DFT results

compound, space group, system, functional, calculated E_g [eV]
Zr5CaN6, -, "(010) film, about 15 Å thick ({110} on the underlying cubic axes), with O for the outermost N", DFT-r2SCAN, 0.00
PdRb2F6, "Fm-3m, no. 225", "(111)-oriented surface, 9.9 Å film", BEEF-vdW, 2.52